Q: What does GFN1-xTB (tight binding) give for Si₆CGe₅ [P3m1, no. 156]?
A: The DOS within ~0.4 eV of EF is 0.096 states/eV per atom.

Task: estimate the PBEsol result for ScIr₆AsP₃ [P6̄, no. 174].
Answer: DOS within ~0.4 eV of EF 0.429 states/eV per atom

Task: estimate the r2SCAN+rVV10 result for TlSbSeTe [Pmm2, no. 25].
Answer: DOS within ~0.4 eV of EF 0.456 states/eV per atom

Q: What does PBE give for CrFeB [Fmmm, no. 69]?
A: The DOS within ~0.4 eV of EF is 0.892 states/eV per atom and the largest local spin magnetic moment μ_spin is 1.108 Bohr magnetons.

Task: estimate the WC result for WMo [Cmmm].
Answer: DOS within ~0.4 eV of EF 0.576 states/eV per atom

Q: What does revPBE give for MnWO₄ [Cmmm, no. 65] (FM ordering)?
A: The DOS within ~0.4 eV of EF is 0.294 states/eV per atom, the spin polarisation of the electronic states near the Fermi level is 45.08 % and the largest local spin magnetic moment μ_spin is 4.011 Bohr magnetons.
Experiment gives MnWO4 (P2/c) an ordered moment of 4.42 μB (for Mn).

Task: estimate the PBE result for Sr3ZrMoO7 [I4mm] (remark: doubtful).
Answer: DOS within ~0.4 eV of EF 0.209 states/eV per atom, spin polarisation of the electronic states near the Fermi level 27.61 % and largest local spin magnetic moment μ_spin 1.026 Bohr magnetons

Task: estimate the r2SCAN result for WReO₆ [P4/mmm, no. 123] (relaxed from a Pmm2 structure).
Answer: DOS within ~0.4 eV of EF 0.165 states/eV per atom and energy difference ΔE with respect to the P4/mmm phase 0.00 meV atom⁻¹

Q: What does PBEsol give for Co₄B₃ [C2/c, no. 15]?
A: The DOS within ~0.4 eV of EF is 0.924 states/eV per atom, the spin polarisation of the electronic states near the Fermi level is -18.92 % and the largest local spin magnetic moment μ_spin is 0.247 Bohr magnetons.

Task: estimate the PBE+D3(BJ) result for ordered W₀.₂₅Mo₀.₇₅Se₀.₇₅Te₁.₂₅ [Pm, no. 6] (biaxial ε∥ = -3%, (001) plane).
Answer: DOS within ~0.4 eV of EF 0.329 states/eV per atom, E_strain 21.68 meV atom⁻¹ and average in-plane stress (tensile positive) -5.275 GPa

Q: What does PBE give for Co₂NiPtGe₂Si₂ [P4mm, no. 99] (remark: doubtful)?
A: The DOS within ~0.4 eV of EF is 0.520 states/eV per atom.

Q: What does rSCAN give for Mn₃C [Pnma, no. 62]?
A: The DOS within ~0.4 eV of EF is 1.108 states/eV per atom.

Q: What does r2SCAN+rVV10 give for W₃VS₈ [Pmm2, no. 25] (+1.6% [100] uniaxial strain)?
A: The DOS within ~0.4 eV of EF is 0.221 states/eV per atom.

Q: What does LDA give for Cs2Rb2NCl [Pm] (remark: doubtful)?
A: The DOS within ~0.4 eV of EF is 0.219 states/eV per atom.

Q: What does r2SCAN give for InCu3O2 [Pmma] (at 8 GPa)?
A: The DOS within ~0.4 eV of EF is 0.137 states/eV per atom.

Q: What does r2SCAN+D3(BJ) give for CdSe [Fm-3m] (started as Pmmn) (remark: doubtful)?
A: The DOS within ~0.4 eV of EF is 0.088 states/eV per atom.